Relaxed structures from a DFT study of interstitial H in amorphous In-Si-Zn oxide (In:Si:Zn = 3:1:2)

They can include metastable forms and reference structures, such as a clean host or a free molecule. Learned potentials proposed many of the starting structures, and made any amorphous part.

A periodic cell (HIn30O85Si10Zn20, charge +1), relaxed in HSE06:
146
Lattice="12.3342 0 0 0 12.3342 0 0 0 12.3342" pbc="T T T"
In 7.148 4.093 0.463
O 5.239 4.762 0.507
O 8.581 5.541 0.637
O 2.374 8.513 0.742
Zn 1.767 6.684 0.764
O 5.994 11.301 1.091
O 11.132 0.082 1.226
In 11.199 2.297 1.215
Zn 0.307 11.178 1.204
Zn 5.784 9.423 1.302
O 2.631 2.734 1.432
O 11.068 4.508 1.43
Zn 8.166 7.341 1.392
In 3.87 11.771 1.378
O 10.322 7.539 1.457
O 7.115 1.358 1.696
In 3.62 4.497 1.787
O 0.068 9.227 2.066
O 1.896 11.766 2.091
O 1.875 5.617 2.364
O 7.003 8.531 2.424
O 7.707 3.717 2.521
O 4.156 9.787 2.525
Zn 1.754 1.478 2.603
Zn 9.296 4.945 2.596
Si 11.25 8.179 2.618
O 9.617 1.905 2.663
Si 7.99 2.15 2.77
In 2.078 9.454 2.782
O 8.504 11.237 2.801
Zn 10.122 12.118 2.837
O 0.039 2.523 2.891
In 12.311 4.918 3.135
In 6.576 12.032 3.057
O 4.579 0.204 3.21
O 8.384 6.504 3.381
O 11.875 7.029 3.592
O 4.2 4.914 3.728
In 8.321 9.447 3.712
O 10.38 9.043 3.751
O 7.515 1.413 4.121
O 10.426 4.343 4.162
O 2.91 8.01 4.222
In 4.996 8.853 4.183
Zn 2.646 6.025 4.309
O 2.094 1.225 4.47
In 10.896 2.26 4.521
O 6.568 10.406 4.546
O 10.947 0.037 4.559
O 5.889 7.054 4.631
O 1.629 10.622 4.627
Si 7.489 6.792 4.683
In 3.393 12.004 4.806
O 0.98 4.743 4.972
Zn 0.569 12.316 5.112
In 5.413 4.737 5.348
O 8.226 8.074 5.425
O 7.526 5.43 5.606
In 10.97 8.104 5.564
In 1.852 2.978 5.694
O 4.155 10.208 5.702
Zn 7.864 1.776 5.941
O 0.03 1.905 5.898
O 3.934 3.088 5.863
In 9.488 4.791 5.988
In 2.322 9.066 5.963
O 5.006 0.592 6.054
Zn 10.062 11.617 6.1
O 9.549 2.663 6.171
O 6.375 2.946 6.292
O 0.575 7.946 6.325
O 2.769 5.751 6.391
In 6.005 11.168 6.409
Si 4.998 2.128 6.603
Zn 0.696 5.923 6.607
O 10.753 6.32 6.651
O 10.028 9.71 6.687
O 8.021 12.223 6.725
O 1.957 12.326 6.986
O 5.267 5.675 7.269
In 8.214 8.949 7.489
H 8.133 0.23 7.642
Si 3.731 6.201 7.595
O 3.654 7.829 7.556
O 11.165 12.2 7.57
O 6.272 9.638 7.664
O 1.65 2.907 7.795
In 0.271 1.345 7.891
O 1.796 9.835 7.859
O 8.995 4.674 8.091
O 4.764 2.122 8.195
Zn 9.519 2.782 8.178
Si 2.218 11.34 8.233
Zn 0.686 8.247 8.319
In 7.052 5.684 8.503
O 8.386 7.218 8.513
O 0.343 6.289 8.654
Zn 3.19 3.236 8.753
O 3.739 11.2 8.82
In 10.364 6.214 8.857
In 4.47 9.165 8.873
In 10.7 10.758 8.905
O 8.221 1.635 8.951
O 11.285 2.55 9.032
O 3.257 5.46 8.992
O 8.762 10.069 9.28
O 11.774 9.126 9.389
O 1.281 12.035 9.418
In 6.3 2.299 9.608
O 6.303 4.364 9.831
O 6.024 0.208 10.146
O 5.685 6.957 10.108
Zn 7.349 11.124 10.052
In 1.349 5.561 10.326
O 5.981 9.577 10.331
O 10.832 4.734 10.427
O 3.06 8.503 10.375
O 3.869 3.148 10.521
Si 11.533 3.275 10.464
O 11.246 12.08 10.493
Zn 4.248 11.856 10.607
O 10.195 7.25 10.665
Zn 9.011 1.543 10.758
O 0.767 3.533 10.83
In 4.584 5.172 10.827
Zn 8.966 8.725 10.835
Si 0.488 11.966 10.883
Si 6.07 8.155 11.124
In 11.873 8.719 11.421
O 7.32 2.476 11.55
O 8.38 12.173 11.473
O 10.646 2.405 11.563
O 0.677 10.566 11.695
O 1.044 0.857 11.756
In 2.602 2.216 11.793
O 2.78 5.532 11.845
O 0.264 6.793 11.837
O 7.462 8.081 11.908
Si 3.365 8.969 11.876
O 3.608 10.56 11.947
O 10.185 9.688 12.001
O 4.225 0.82 12.142
In 6.504 0.593 12.225
In 10.573 5.915 12.241
Zn 10.039 11.536 12.152
O 4.874 8.261 12.285

A periodic cell (HIn30O85Si10Zn20, charge -1), relaxed in r2SCAN:
146
Lattice="12.3342 0 0 0 12.3342 0 0 0 12.3342" pbc="T T T"
In 6.954 4.268 0.595
O 4.92 4.003 0.666
O 2.353 8.46 0.739
O 8.622 5.545 0.762
Zn 1.793 6.62 0.81
Zn 0.273 11.13 1.123
O 6.029 11.26 1.091
O 11.181 0.12 1.206
Zn 8.208 7.4 1.209
In 11.233 2.328 1.25
Zn 5.783 9.374 1.258
O 2.379 2.582 1.449
O 11.09 4.509 1.445
O 10.305 7.597 1.434
In 3.888 11.716 1.367
O 7.055 1.367 1.746
In 3.459 4.25 2.009
O 0.046 9.232 2.025
O 1.873 11.658 2.047
O 7.07 8.469 2.294
O 1.828 5.558 2.412
O 4.157 9.712 2.474
Zn 1.6 1.287 2.619
O 9.571 1.922 2.629
O 7.629 3.748 2.624
Zn 9.233 4.968 2.65
Si 11.232 8.2 2.616
Si 7.944 2.17 2.81
In 2.056 9.464 2.762
O 8.497 11.233 2.803
Zn 10.103 12.129 2.776
O 12.321 2.502 2.987
In 6.556 12.027 3.083
O 4.525 0.146 3.237
In 12.248 4.896 3.179
O 8.466 6.521 3.542
O 11.859 7.036 3.578
In 8.304 9.405 3.661
O 4.151 4.94 3.827
O 10.384 9.066 3.759
O 7.523 1.41 4.173
O 10.357 4.313 4.194
O 2.86 7.981 4.215
In 4.94 8.821 4.192
Zn 2.575 6.021 4.382
O 10.881 0.027 4.543
O 2.015 1.187 4.473
O 6.509 10.316 4.454
In 10.82 2.218 4.565
O 5.92 7.06 4.624
O 1.557 10.617 4.632
Si 7.518 6.827 4.793
In 3.354 12.015 4.909
O 0.923 4.732 4.991
Zn 0.464 12.274 5.233
In 5.435 4.693 5.389
O 8.247 8.141 5.488
In 10.955 8.086 5.581
In 1.844 2.963 5.688
O 4.125 10.164 5.714
O 3.952 3.006 5.803
O 7.505 5.496 5.781
O 12.332 1.938 5.939
O 5.065 0.54 6.041
In 9.461 4.747 6.049
In 2.258 9.075 5.952
Zn 7.843 1.536 6.078
Zn 9.894 11.653 6.085
O 9.479 2.604 6.24
O 6.405 2.892 6.323
O 2.69 5.621 6.43
O 0.567 7.909 6.351
In 6.076 11.093 6.383
Si 5.013 2.073 6.597
Zn 0.621 5.89 6.64
O 8.019 11.99 6.634
O 10.781 6.274 6.659
O 10.129 9.706 6.742
O 2.163 0.009 6.924
O 5.203 5.743 7.225
O 11.407 12.102 7.344
In 8.252 9.084 7.534
O 6.225 9.425 7.529
Si 3.652 6.146 7.604
O 3.427 7.771 7.562
O 1.664 2.916 7.802
O 1.718 9.912 7.833
In 0.283 1.369 7.933
O 4.703 2.076 8.173
Zn 9.458 2.793 8.233
O 8.998 4.704 8.154
Si 2.348 11.355 8.189
In 7.037 5.825 8.446
Zn 0.872 8.21 8.387
O 8.468 7.308 8.511
O 0.361 6.286 8.678
In 10.896 10.68 8.716
Zn 3.192 3.257 8.774
In 4.51 9.017 8.8
O 3.848 11.094 8.758
In 10.384 6.294 8.898
O 11.274 2.592 9.022
O 3.265 5.412 9.025
O 8.204 1.685 9.12
O 8.848 10.316 9.251
O 11.776 8.98 9.357
O 1.434 12.101 9.362
O 6.207 4.435 9.646
Zn 7.911 11.999 9.58
In 6.149 2.38 9.689
O 5.691 7.208 9.822
O 6.129 0.281 10.123
In 1.432 5.599 10.332
O 2.942 8.446 10.343
O 5.819 9.746 10.328
O 11.383 12.085 10.32
Si 11.583 3.332 10.443
O 10.824 4.769 10.436
O 3.971 3.103 10.5
Zn 4.586 11.519 10.587
O 10.14 7.321 10.748
O 0.819 3.574 10.768
Zn 8.977 8.939 10.792
Si 0.605 11.968 10.807
Zn 8.954 1.965 10.965
In 4.691 5.13 11.001
Si 6.05 8.286 11.003
In 11.863 8.7 11.431
O 8.53 0.126 11.49
O 10.741 2.459 11.579
O 7.233 2.647 11.626
O 0.719 10.552 11.617
O 1.127 0.846 11.715
In 2.783 2.123 11.832
O 7.463 8.202 11.765
Si 3.316 8.909 11.839
O 2.844 5.577 11.851
O 0.275 6.768 11.875
O 3.561 10.505 11.936
H 6.223 5.804 11.961
O 10.233 9.812 11.993
Zn 10.167 11.681 11.976
O 4.336 0.719 12.13
In 6.569 0.595 12.234
O 4.86 8.221 12.196
In 10.585 5.917 12.267

A periodic cell (HIn30O85Si10Zn20, charge -1), relaxed in HSE06:
146
Lattice="12.3342 0 0 0 12.3342 0 0 0 12.3342" pbc="T T T"
In 6.969 4.29 0.566
O 4.932 4.079 0.698
O 8.636 5.557 0.732
O 2.372 8.447 0.747
Zn 1.805 6.602 0.792
Zn 0.292 11.135 1.13
O 6.048 11.258 1.111
O 11.188 0.124 1.214
Zn 8.235 7.409 1.196
In 11.212 2.34 1.26
Zn 5.794 9.365 1.263
O 10.339 7.601 1.42
In 3.911 11.696 1.393
O 2.437 2.56 1.469
O 11.094 4.52 1.45
O 7.093 1.342 1.733
O 1.893 11.661 2.05
In 3.485 4.221 2.057
O 0.062 9.238 2.058
O 7.118 8.493 2.274
O 1.852 5.53 2.403
O 4.164 9.698 2.482
Zn 1.609 1.288 2.635
O 9.581 1.924 2.648
O 7.654 3.743 2.564
Zn 9.251 4.971 2.633
Si 11.252 8.187 2.617
Si 7.954 2.173 2.791
In 2.07 9.459 2.764
Zn 10.127 12.141 2.799
O 8.52 11.248 2.88
O 12.322 2.5 2.973
In 6.577 12.029 3.086
In 12.265 4.893 3.179
O 4.546 0.119 3.257
O 8.464 6.525 3.505
O 11.878 7.016 3.56
In 8.31 9.402 3.668
O 10.386 9.029 3.762
O 4.171 4.908 3.858
O 7.494 1.448 4.153
O 10.371 4.314 4.199
O 2.862 7.987 4.218
In 4.936 8.837 4.205
Zn 2.6 6.019 4.376
O 6.51 10.315 4.449
O 2.026 1.187 4.49
O 10.907 0.044 4.561
In 10.84 2.233 4.576
O 5.919 7.084 4.579
O 1.585 10.611 4.624
Si 7.505 6.823 4.745
In 3.36 12.01 4.914
O 0.934 4.708 4.992
Zn 0.488 12.276 5.244
In 5.443 4.663 5.414
O 8.236 8.121 5.47
In 10.935 8.085 5.585
In 1.839 2.949 5.715
O 7.487 5.471 5.697
O 4.131 10.164 5.713
O 3.938 3 5.846
In 2.262 9.072 5.945
Zn 7.841 1.551 6.048
O 12.332 1.937 5.954
In 9.437 4.758 6.029
O 5.046 0.532 6.072
Zn 9.896 11.655 6.089
O 9.475 2.624 6.227
O 6.387 2.877 6.332
O 0.551 7.917 6.327
O 2.69 5.652 6.418
In 6.091 11.101 6.361
Si 5.001 2.063 6.624
Zn 0.618 5.897 6.622
O 10.753 6.278 6.649
O 8.014 12.008 6.597
O 10.106 9.696 6.738
O 2.14 12.312 6.914
O 5.21 5.741 7.221
O 11.369 12.116 7.381
In 8.243 9.071 7.528
O 6.238 9.472 7.545
Si 3.658 6.153 7.593
O 3.462 7.775 7.556
O 1.664 2.872 7.819
O 1.729 9.886 7.818
In 0.251 1.374 7.948
O 8.959 4.716 8.127
O 4.71 2.076 8.2
Zn 9.434 2.806 8.221
Si 2.327 11.337 8.184
Zn 0.801 8.218 8.346
In 7.004 5.839 8.495
O 8.447 7.3 8.499
O 0.326 6.289 8.667
In 10.865 10.704 8.742
Zn 3.195 3.264 8.784
In 4.506 9.03 8.801
O 3.817 11.092 8.775
In 10.347 6.272 8.887
O 11.244 2.594 9.032
O 3.249 5.4 8.994
O 8.193 1.698 9.132
O 8.835 10.319 9.239
O 1.395 12.075 9.342
O 11.783 9.034 9.367
O 6.169 4.427 9.65
Zn 7.899 11.999 9.6
In 6.157 2.377 9.7
O 5.698 7.22 9.809
O 6.122 0.288 10.147
In 1.418 5.609 10.303
O 5.806 9.744 10.331
O 11.377 12.092 10.342
Si 11.546 3.348 10.446
O 10.748 4.76 10.432
O 2.973 8.465 10.354
O 3.945 3.094 10.531
Zn 4.581 11.506 10.595
O 10.155 7.32 10.719
O 0.767 3.623 10.757
Zn 8.981 8.932 10.782
Si 0.601 11.964 10.803
Zn 8.942 1.96 10.976
In 4.674 5.102 11.031
Si 6.047 8.285 10.997
In 11.86 8.703 11.417
O 8.528 0.122 11.498
O 10.728 2.472 11.596
O 7.217 2.648 11.633
O 0.713 10.558 11.624
O 1.153 0.847 11.682
O 7.462 8.203 11.745
O 2.833 5.611 11.791
In 2.813 2.08 11.862
H 6.246 5.803 11.907
O 0.27 6.779 11.86
Si 3.334 8.905 11.852
O 10.237 9.807 11.977
O 3.578 10.497 11.968
Zn 10.169 11.677 11.991
In 6.571 0.582 12.241
O 4.354 0.699 12.167
O 4.876 8.213 12.201
In 10.594 5.925 12.255

A periodic cell (HIn30O85Si10Zn20, charge -1), relaxed in r2SCAN:
146
Lattice="12.3342 0 0 0 12.3342 0 0 0 12.3342" pbc="T T T"
O 5.241 4.749 0.523
In 7.123 4.034 0.632
O 8.528 5.545 0.72
Zn 1.705 6.716 0.846
O 2.33 8.519 0.766
Zn 0.29 11.19 1.147
O 6.022 11.293 1.12
O 11.149 0.121 1.195
In 11.232 2.33 1.28
Zn 8.137 7.363 1.323
Zn 5.785 9.414 1.315
O 2.61 2.714 1.407
In 3.884 11.762 1.385
O 10.981 4.545 1.513
O 10.252 7.585 1.483
In 3.541 4.538 1.728
O 7.053 1.452 1.755
O 0.023 9.223 2.046
O 1.876 11.733 2.06
O 1.783 5.604 2.388
O 6.998 8.454 2.393
O 4.141 9.754 2.505
Zn 1.747 1.456 2.589
Si 11.198 8.208 2.648
O 9.588 1.898 2.668
O 7.672 3.731 2.711
Zn 9.261 4.967 2.708
In 2.046 9.496 2.782
O 8.467 11.227 2.751
Zn 10.097 12.086 2.772
Si 7.966 2.141 2.898
O 0.041 2.546 2.962
In 6.548 12.048 3.119
O 4.532 0.192 3.249
In 12.238 4.891 3.203
O 8.439 6.494 3.562
O 11.806 7.034 3.62
O 4.171 5.016 3.662
In 8.285 9.438 3.702
O 10.36 9.08 3.789
O 7.577 1.347 4.247
O 2.873 7.97 4.213
In 4.948 8.778 4.179
O 10.374 4.273 4.26
Zn 2.573 5.997 4.335
O 2.024 1.163 4.438
O 6.466 10.309 4.436
O 10.912 12.319 4.513
In 10.794 2.177 4.595
O 1.566 10.596 4.633
O 5.938 7.012 4.71
Si 7.553 6.813 4.859
In 3.374 12.017 4.919
O 0.946 4.748 4.992
Zn 0.497 12.273 5.144
In 5.398 4.745 5.288
O 8.258 8.162 5.497
In 1.84 2.949 5.645
O 3.921 3.01 5.631
In 10.94 8.03 5.604
O 4.123 10.158 5.712
O 0.019 1.894 5.891
O 7.588 5.528 5.894
O 5.086 0.564 6.048
In 2.273 9.051 5.958
Zn 9.952 11.562 6.048
O 6.355 2.991 6.136
In 9.497 4.641 6.144
Zn 7.798 1.456 6.28
O 9.505 2.522 6.316
O 2.722 5.631 6.418
O 0.573 7.887 6.355
In 6.059 11.066 6.38
Si 5 2.146 6.486
O 8.071 11.727 6.518
Zn 0.646 5.868 6.671
O 10.789 6.218 6.716
O 10.181 9.634 6.799
O 2.152 12.326 6.918
O 5.21 5.67 7.246
O 11.358 12.117 7.377
Si 3.678 6.148 7.596
O 3.498 7.77 7.559
In 8.243 9.099 7.552
O 6.197 9.406 7.556
O 1.661 2.922 7.746
O 1.758 9.882 7.85
In 0.247 1.391 7.904
O 4.631 2.235 8.053
Si 2.332 11.354 8.191
O 7.588 1.517 8.316
O 9.012 4.588 8.251
Zn 9.334 2.632 8.374
In 7.092 5.702 8.361
Zn 0.782 8.234 8.363
O 8.438 7.265 8.486
O 0.377 6.31 8.709
In 10.831 10.706 8.747
Zn 3.137 3.295 8.766
In 4.478 9.056 8.824
O 3.835 11.123 8.781
In 10.366 6.262 8.932
O 11.451 2.756 8.996
O 3.248 5.452 9.04
O 8.788 10.336 9.272
O 11.772 9.037 9.4
O 1.419 12.087 9.372
Zn 7.833 12.096 9.397
H 9.621 1.436 9.502
In 6.073 2.365 9.584
O 6.298 4.434 9.752
O 5.654 7.044 10.066
O 6.075 0.293 10.162
O 5.808 9.661 10.338
In 1.404 5.654 10.397
O 2.97 8.434 10.393
O 11.376 12.068 10.358
O 3.982 3.139 10.494
Si 11.682 3.363 10.471
O 10.948 4.82 10.505
Zn 4.534 11.571 10.609
O 0.924 3.595 10.85
In 4.648 5.232 10.834
O 10.096 7.335 10.755
Zn 8.917 8.956 10.832
Si 0.598 11.953 10.818
Zn 9.068 1.879 10.937
Si 6.019 8.25 11.1
O 8.492 0.076 11.417
O 7.339 2.565 11.536
In 11.824 8.74 11.456
O 10.846 2.497 11.616
O 1.119 0.834 11.731
O 0.719 10.553 11.655
In 2.721 2.141 11.768
O 2.845 5.582 11.943
O 0.24 6.815 11.899
O 7.433 8.195 11.865
Si 3.319 8.939 11.881
O 3.569 10.536 11.95
O 10.182 9.807 12.037
Zn 10.134 11.674 11.973
In 6.598 0.562 12.229
O 4.321 0.78 12.156
In 10.528 5.949 12.295
O 4.839 8.244 12.297

A periodic cell (HIn30O85Si10Zn20, charge -1), relaxed in HSE06:
146
Lattice="12.3342 0 0 0 12.3342 0 0 0 12.3342" pbc="T T T"
O 5.223 4.731 0.538
In 7.123 4.071 0.599
O 8.539 5.553 0.674
Zn 1.72 6.698 0.826
O 2.346 8.507 0.763
Zn 0.311 11.204 1.142
O 6.035 11.292 1.131
O 11.159 0.13 1.203
In 11.223 2.346 1.295
Zn 8.161 7.363 1.322
Zn 5.795 9.408 1.305
O 2.638 2.709 1.421
In 3.904 11.744 1.404
O 10.993 4.564 1.521
O 10.287 7.588 1.47
O 7.079 1.417 1.753
In 3.564 4.513 1.778
O 0.042 9.223 2.076
O 1.897 11.742 2.055
O 1.812 5.588 2.384
O 7.036 8.482 2.373
O 4.143 9.738 2.504
Zn 1.75 1.458 2.602
O 7.691 3.725 2.644
O 9.6 1.907 2.679
Zn 9.279 4.961 2.699
Si 11.217 8.197 2.651
In 2.058 9.487 2.778
O 8.489 11.237 2.801
Zn 10.116 12.103 2.79
Si 7.975 2.143 2.877
O 0.043 2.555 2.955
In 6.57 12.051 3.121
In 12.257 4.893 3.21
O 4.551 0.161 3.263
O 8.423 6.506 3.491
O 11.814 7.018 3.615
O 4.201 4.988 3.696
In 8.291 9.437 3.699
O 10.363 9.051 3.791
O 7.566 1.382 4.232
O 2.873 7.977 4.218
In 4.943 8.801 4.189
O 10.384 4.281 4.271
Zn 2.606 5.995 4.342
O 6.472 10.309 4.427
O 10.928 0.007 4.528
O 2.037 1.169 4.451
In 10.799 2.195 4.608
O 1.588 10.595 4.617
O 5.931 7.043 4.667
Si 7.537 6.811 4.79
In 3.377 12.011 4.917
O 0.965 4.739 4.997
Zn 0.512 12.279 5.152
In 5.427 4.727 5.314
O 8.259 8.131 5.469
In 10.924 8.028 5.607
In 1.837 2.939 5.665
O 3.911 3.013 5.671
O 4.127 10.16 5.708
O 7.561 5.488 5.767
O 0.016 1.9 5.898
In 2.269 9.057 5.944
O 5.062 0.557 6.067
In 9.459 4.66 6.134
Zn 9.95 11.57 6.052
O 6.34 2.966 6.152
Zn 7.799 1.473 6.275
O 9.499 2.554 6.313
O 0.559 7.899 6.341
O 2.739 5.659 6.422
In 6.079 11.083 6.35
Si 4.985 2.134 6.507
O 8.064 11.771 6.472
Zn 0.659 5.88 6.666
O 10.754 6.227 6.719
O 10.149 9.625 6.793
O 2.127 12.296 6.899
O 5.236 5.672 7.258
O 11.331 12.124 7.401
In 8.229 9.081 7.545
Si 3.7 6.155 7.601
O 3.542 7.773 7.566
O 6.207 9.459 7.556
O 1.655 2.883 7.754
O 1.79 9.857 7.84
In 0.208 1.401 7.909
O 4.63 2.222 8.074
O 8.957 4.616 8.235
Si 2.311 11.347 8.182
O 7.58 1.51 8.337
Zn 0.746 8.24 8.341
Zn 9.298 2.657 8.37
In 7.049 5.725 8.471
O 8.406 7.263 8.486
O 0.364 6.311 8.704
Zn 3.132 3.289 8.766
In 4.461 9.101 8.808
In 10.804 10.72 8.761
O 3.804 11.146 8.8
In 10.335 6.245 8.922
O 11.436 2.763 9.007
O 3.255 5.439 9.026
O 8.778 10.334 9.254
O 1.375 12.067 9.344
O 11.789 9.086 9.398
Zn 7.832 12.1 9.422
H 9.611 1.478 9.52
In 6.072 2.34 9.592
O 6.271 4.395 9.79
O 5.688 6.97 10.101
O 6.069 0.287 10.193
O 5.803 9.606 10.311
In 1.395 5.657 10.38
O 2.998 8.447 10.393
O 11.364 12.071 10.368
O 3.949 3.119 10.508
Si 11.658 3.377 10.477
O 10.888 4.814 10.5
Zn 4.5 11.596 10.624
O 10.112 7.337 10.724
O 0.887 3.633 10.85
Zn 8.916 8.95 10.828
Si 0.587 11.952 10.805
In 4.618 5.196 10.853
Zn 9.064 1.889 10.972
Si 6.019 8.214 11.093
O 8.493 0.077 11.427
In 11.825 8.742 11.433
O 10.845 2.513 11.639
O 7.326 2.563 11.561
O 1.136 0.835 11.692
O 0.714 10.562 11.651
In 2.737 2.119 11.798
O 2.83 5.587 11.906
O 0.238 6.826 11.882
O 7.433 8.193 11.853
Si 3.339 8.93 11.884
O 10.192 9.801 12.016
O 3.596 10.521 11.972
Zn 10.137 11.67 11.987
In 6.604 0.554 12.24
O 4.319 0.76 12.178
In 10.539 5.96 12.285
O 4.851 8.225 12.296

A periodic cell (HIn30O85Si10Zn20, charge -1), relaxed in r2SCAN:
146
Lattice="12.3342 0 0 0 12.3342 0 0 0 12.3342" pbc="T T T"
O 2.331 8.474 0.711
O 8.526 5.401 0.839
Zn 1.872 6.588 0.796
In 6.567 4.067 0.958
Zn 0.266 11.143 1.141
O 6.013 11.265 1.075
O 11.156 0.105 1.219
In 11.211 2.292 1.243
Zn 8.073 7.244 1.235
Zn 5.766 9.373 1.268
O 2.531 2.631 1.434
O 11.114 4.463 1.411
O 10.265 7.562 1.435
In 3.871 11.751 1.351
O 7.031 1.416 1.795
In 3.797 4.255 1.882
O 0.023 9.231 1.998
O 1.872 11.679 2.049
O 1.973 5.473 2.348
O 7.032 8.422 2.295
O 4.155 9.726 2.474
Zn 1.688 1.365 2.588
Si 11.248 8.145 2.587
O 9.567 1.898 2.66
Zn 9.209 4.92 2.673
In 2.049 9.459 2.738
O 8.501 11.166 2.723
Zn 10.095 12.09 2.801
Si 7.949 2.116 2.918
O 0.018 2.473 2.945
O 7.6 3.699 2.908
In 0.004 4.86 3.086
In 6.563 11.972 3.068
O 4.547 0.146 3.228
O 11.951 6.981 3.474
O 8.469 6.484 3.613
In 8.32 9.35 3.621
O 4.181 4.905 3.845
O 10.399 8.988 3.759
O 7.57 1.248 4.226
O 10.401 4.291 4.158
O 2.863 7.981 4.189
In 4.942 8.807 4.183
Zn 2.605 5.995 4.279
O 6.537 10.289 4.449
O 2.049 1.194 4.453
In 10.855 2.208 4.547
O 10.882 0.002 4.556
O 1.566 10.619 4.614
O 5.948 7.071 4.674
O 0.906 4.693 4.95
Si 7.537 6.84 4.86
In 3.37 12.012 4.891
Zn 0.495 12.284 5.157
In 5.462 4.647 5.363
O 8.281 8.161 5.517
In 10.917 8.126 5.619
In 1.858 2.969 5.674
O 4.133 10.168 5.697
O 3.956 2.998 5.842
O 0.025 1.9 5.918
O 7.544 5.524 5.892
In 2.257 9.072 5.933
In 9.54 4.732 6.008
O 5.054 0.53 6.072
Zn 7.859 1.517 6.123
Zn 9.9 11.673 6.129
O 9.499 2.587 6.229
O 6.416 2.871 6.329
O 2.646 5.667 6.35
O 0.544 7.942 6.339
In 6.089 11.086 6.37
Si 5.015 2.062 6.628
Zn 0.602 5.918 6.559
O 10.809 6.284 6.63
O 8.017 11.982 6.718
O 10.122 9.728 6.791
O 2.124 0.01 6.931
O 5.175 5.736 7.164
O 11.33 12.139 7.428
Si 3.63 6.174 7.501
O 3.44 7.798 7.501
O 6.219 9.417 7.519
In 8.246 9.111 7.59
O 1.671 2.909 7.799
O 1.713 9.905 7.828
In 0.298 1.35 7.917
O 9.1 4.687 8.12
O 4.712 2.083 8.207
Zn 9.498 2.762 8.233
In 7.144 5.745 8.205
Si 2.329 11.352 8.191
Zn 0.839 8.224 8.384
O 8.482 7.291 8.49
O 0.351 6.298 8.672
O 3.838 11.113 8.743
Zn 3.188 3.237 8.787
In 4.495 9.041 8.776
In 10.877 10.682 8.778
O 3.217 5.442 8.925
In 10.412 6.302 8.911
O 11.306 2.583 9.024
O 8.196 1.773 9.193
O 8.825 10.338 9.307
O 11.75 8.96 9.395
O 1.422 12.086 9.38
O 6.257 4.5 9.517
Zn 7.923 12.062 9.602
In 6.123 2.446 9.746
O 5.609 7.266 9.816
O 6.13 0.322 10.136
O 2.928 8.486 10.32
O 5.816 9.789 10.309
O 10.889 4.774 10.447
In 1.357 5.596 10.358
O 11.373 12.085 10.362
O 4.018 3.205 10.534
Si 11.593 3.308 10.453
In 4.636 5.379 10.602
Zn 4.592 11.548 10.566
O 0.841 3.53 10.788
O 10.107 7.29 10.781
Zn 8.965 8.931 10.844
Si 0.596 11.957 10.828
Si 6.01 8.337 11.003
Zn 8.866 2.081 11.056
O 8.523 0.205 11.532
In 11.854 8.677 11.483
O 10.711 2.463 11.576
H 6.917 5.885 11.597
O 0.711 10.543 11.637
O 1.117 0.843 11.733
O 7.088 2.704 11.722
In 2.728 2.167 11.785
O 2.903 5.585 11.766
O 7.426 8.187 11.751
Si 3.281 8.966 11.817
O 0.272 6.743 11.916
O 3.52 10.565 11.908
O 10.228 9.817 12.002
Zn 10.134 11.687 11.988
O 4.323 0.781 12.128
O 6.095 5.764 12.092
O 4.823 8.303 12.186
In 6.552 0.608 12.254
In 10.508 5.881 12.303
